Calculated properties

Task: estimate the HSE06 hybrid DFT result for phosphorus replacing silicon complexed with a missing carbon atom in 3C-SiC (3C polytype, charge 0, spin 1/2, about Cs symmetry, nucleus: C with 4 Si at 1.88 to 1.91 Å, 4.79 Å from the atom with the most spin, mean of 2 alike).
Answer: isotropic ¹³C hyperfine coupling constant 37.7 MHz, axial component b of the carbon-13 hyperfine tensor (A∥ = a + 2b) 3.44 MHz, Voronoi spin population of the atom 0.039 electrons, s-projected spin magnetization within the atom's PAW sphere 0.006 electrons and local p-channel spin population (PAW-sphere projection) 0.018 electrons

Task: estimate the PBEsol on HSE06 geometries result for a substitutional sulfur impurity complexed with the carbon self-interstitial in diamond (C) (charge +1, spin 1/2, about C1 symmetry, nucleus: C with 3 C at 1.33 to 1.44 Å, part of the defect and with the most spin).
Answer: isotropic ¹³C hyperfine coupling constant 53.8 MHz, axial component b of the carbon-13 hyperfine tensor (A∥ = a + 2b) 71.7 MHz and Voronoi spin population of the atom 0.592 electrons